BMn3 (I-42m); MACE-MPA-0 (machine-learned potential); lowest optical phonon at the zone centre (negative if imaginary) -75.96 cm⁻¹
Bi8Te3 (R-3m), -1% uniaxial strain along [0001]; r²SCAN+D3(BJ); lattice constant a 4.491 Å; lattice constant c 65.94 Å; density 8.887 g/cm³; mean distance to the nearest neighbour 3.084 Å; shortest distance from Te to its first shell of neighbours 3.083 Å; longest distance from Te to its first shell of neighbours 3.256 Å
AgCu2Mn (R-3m), at 10 GPa; r2SCAN meta-GGA; lattice constant a 4.182 Å; lattice constant c 10.28 Å; density 9.277 g/cm³; mean distance to the nearest neighbour 2.561 Å; shortest distance from Mn to its first shell of neighbours 2.560 Å; longest distance from Mn to its first shell of neighbours 2.576 Å
Mo4NbRu (Cmmm); HISS; lowest optical phonon at the zone centre (negative if imaginary) 144.1 cm⁻¹
filled skutterudite CaOs4Sb12; GGA-PBEsol; density 9.286 g/cm³; mean distance to the nearest neighbour 2.675 Å; lattice constant a 9.318 Å; mean distance from the Os site to its 6 nearest neighbours 2.624 Å
Pb5Se7Sn2 (Immm); HSE06 hybrid DFT; calculated smallest direct gap 0.357 eV
Cu6GaZn (P-6m2); HSE06 hybrid DFT (remark: doubtful: it includes the strain energy of another functional's geometry); energy of formation -0.10 eV/atom
AgO7S2Ta (Cmcm), -0.8% biaxial strain in the (100) plane; r²SCAN+D3(BJ); calculated band gap 2.50 eV
AlInTe2 (Cm), -1.5% uniaxial strain along [100]; HSE06 hybrid DFT; lattice constant a 6.794 Å; lattice constant b 12.78 Å; lattice constant c 6.870 Å; density 5.085 g/cm³; mean distance to the nearest neighbour 2.762 Å; shortest distance from In to its first shell of neighbours 3.232 Å
Co3Hf2Si (P63/mmc); rMS-RPBEl; density of states within about 0.4 eV of the Fermi level 0.749 states/eV per atom
AlCr2O6Sc (R3); r²SCAN+rVV10; energy of formation -3.02 eV/atom
Co3Ga2In2 (R-3m), -0.75% biaxial strain in the (10-10) plane; r2SCAN meta-GGA; density of states within about 0.2 eV of the Fermi level 0.827 states/eV per atom; energy relative to the unstrained cell 1.253 meV/atom; mean in-plane stress, positive in tension -1.719 GPa
OsTa3 (Pm-3n); r2SCAN meta-GGA; density of states within about 0.2 eV of the Fermi level 0.561 states/eV per atom
AlC2GeMo4 (P-6m2); GGA-PBEsol; volume 13.1 Å³/atom
Cu3Pd8 (C2/m); EAM (force field); lowest optical phonon at the zone centre (negative if imaginary) 62.81 cm⁻¹
Cl6CrCu2 (R3); DFT-LDA; density of states within about 0.2 eV of the Fermi level 0.765 states/eV per atom; spin polarisation near the Fermi level 91.53 %; largest spin moment on one atom 2.314 μB
B2CaFe2 (I4/mmm); r2SCAN meta-GGA; net moment 0.00 μB/atom
CI2Se4 (Pna21), at 6 GPa; HSE06+D3; volume 23.8 Å³/atom
Pd4CuIn5 (P3m1), -2% biaxial strain in the (0001) plane; r2SCAN meta-GGA; lattice constant a 3.164 Å; lattice constant c 21.21 Å; density 9.601 g/cm³; mean distance to the nearest neighbour 2.729 Å; shortest distance from In to its first shell of neighbours 2.715 Å; longest distance from In to its first shell of neighbours 2.788 Å
ClSeY (Pmmn); MN15; calculated band gap 4.59 eV
Fe4PdPt (F-43m), spins up-up-down-down; mBEEF; net moment 0.00 μB/atom
CoPtNi2Si4 (I4mm), +2.4% biaxial strain in the (001) plane; GGA-PBEsol; density of states within about 0.2 eV of the Fermi level 0.377 states/eV per atom; energy relative to the unstrained cell 10.82 meV/atom; mean in-plane stress, positive in tension 5.393 GPa
Se5Ta2 (Pmmn), -3% biaxial strain in the (001) plane; DD-r²SCANH; calculated band gap 1.33 eV
FeLiO3 (R-3); r2SCAN meta-GGA; lattice constant a 4.823 Å; lattice constant c 13.77 Å; density 3.980 g/cm³; mean distance to the nearest neighbour 1.852 Å